Simulation summary

reaction Ru(CH2CHCHCH2)(PhEt)(g) + H2(g) → Ru(s) + PhEt(g) + 2 C2H4(g), PhEt: ethylbenzene
functional: RPBE//rev-vdW-DF2
remark: this method missed its lab check, putting depositions too far uphill
electronic energy of reaction: -1.29 eV
thermodynamic driving force as ΔG of reaction at 200 °C, each gas at 1 bar: -2.24 eV
thermodynamic driving force as ΔG of reaction at 300 °C, each gas at 1 bar: -2.46 eV
thermodynamic driving force as ΔG of reaction at 400 °C, each gas at 1 bar: -2.67 eV

the reaction 2 RuCl4(g) + 7/3 Si3H8(g) → Ru2Si3(s) + 4 SiCl2(g) + 28/3 H2(g)
functional: RPBE//rev-vdW-DF2
remark: this method missed its lab check, putting depositions too far uphill
electronic energy of reaction: -7.24 eV
thermodynamic driving force as ΔG of reaction at 200 °C, each gas at 1 bar: -12.46 eV
thermodynamic driving force as ΔG of reaction at 300 °C, each gas at 1 bar: -13.43 eV
thermodynamic driving force as ΔG of reaction at 400 °C, each gas at 1 bar: -14.41 eV

the reaction MoCl5(g) + 5/3 (CH3)3CNH2(g) → Mo(s) + 5/3 CH3C(CH2)CH3(g) + 5/6 N2(g) + 5 HCl(g)
functional: optB88-vdW//rev-vdW-DF2
remark: this method missed its lab check, putting depositions too far uphill
electronic energy of reaction: 3.42 eV
thermodynamic driving force as ΔG of reaction at 200 °C, each gas at 1 bar: -0.46 eV
thermodynamic driving force as ΔG of reaction at 300 °C, each gas at 1 bar: -1.13 eV
thermodynamic driving force as ΔG of reaction at 400 °C, each gas at 1 bar: -1.81 eV

net reaction Mo(CO)₆(g) + 2SiCl₄(g) + 4H₂(g) = MoSi₂(s) + 6CO(g) + 8HCl(g)
functional: RPBE//rev-vdW-DF2
remark: this method missed its lab check, putting depositions too far uphill
electronic energy of reaction: 8.65 eV
thermodynamic driving force as ΔG of reaction at 200 °C, each gas at 1 bar: 3.36 eV
thermodynamic driving force as ΔG of reaction at 300 °C, each gas at 1 bar: 2.32 eV
thermodynamic driving force as ΔG of reaction at 400 °C, each gas at 1 bar: 1.29 eV

reaction Rh(CH2CHCH2)3(g) + 9/2 N2H4(g) → Rh(s) + 9 HCN(g) + 12 H2(g)
functional: optB88-vdW//rev-vdW-DF2
remark: this method missed its lab check, putting depositions too far uphill
electronic energy of reaction: 9.03 eV
thermodynamic driving force as ΔG of reaction at 200 °C, each gas at 1 bar: -4.27 eV
thermodynamic driving force as ΔG of reaction at 300 °C, each gas at 1 bar: -6.39 eV
thermodynamic driving force as ΔG of reaction at 400 °C, each gas at 1 bar: -8.55 eV

reaction Ir(acac)3(g) + 9/2 CH3OH(g) → Ir(s) + 6 CH3CHO(g) + 3/2 C2H4(g) + 9/2 HCHO(g), acac: acetylacetonate
functional: RPBE//rev-vdW-DF2
remark: this method missed its lab check, putting depositions too far uphill
electronic energy of reaction: 4.51 eV
thermodynamic driving force as ΔG of reaction at 200 °C, each gas at 1 bar: -1.86 eV
thermodynamic driving force as ΔG of reaction at 300 °C, each gas at 1 bar: -2.98 eV
thermodynamic driving force as ΔG of reaction at 400 °C, each gas at 1 bar: -4.09 eV

reaction 5 AlH3(N(CH3)3)(g) + TiF4(g) → Al3Ti(s) + 2 AlHF2(g) + 5 N(CH3)3(g) + 13/2 H2(g)
functional: r2SCAN+rVV10//rev-vdW-DF2
remark: this method missed its lab check, putting depositions too far uphill
electronic energy of reaction: 0.00 eV
thermodynamic driving force as ΔG of reaction at 200 °C, each gas at 1 bar: -4.73 eV
thermodynamic driving force as ΔG of reaction at 300 °C, each gas at 1 bar: -5.64 eV
thermodynamic driving force as ΔG of reaction at 400 °C, each gas at 1 bar: -6.56 eV

reaction Ni(EtCp)2(g) + Si2H6(g) → NiSi2(s) + 2 cyclo[C(CCH2)CHCHCHCH](g) + 6 H2(g)
functional: rev-vdW-DF2
remark: this method missed its lab check, putting depositions too far uphill
electronic energy of reaction: 3.70 eV
thermodynamic driving force as ΔG of reaction at 200 °C, each gas at 1 bar: -0.73 eV
thermodynamic driving force as ΔG of reaction at 300 °C, each gas at 1 bar: -1.47 eV
thermodynamic driving force as ΔG of reaction at 400 °C, each gas at 1 bar: -2.22 eV

reaction Pt(CH3)2(CO)2(g) + 1/2 Si2H6(g) → PtSi(s) + 2 CO(g) + 3/2 H2(g) + 2 CH3(g)
functional: rev-vdW-DF2
remark: this method missed its lab check, putting depositions too far uphill
electronic energy of reaction: 2.58 eV
thermodynamic driving force as ΔG of reaction at 200 °C, each gas at 1 bar: -0.24 eV
thermodynamic driving force as ΔG of reaction at 300 °C, each gas at 1 bar: -0.74 eV
thermodynamic driving force as ΔG of reaction at 400 °C, each gas at 1 bar: -1.25 eV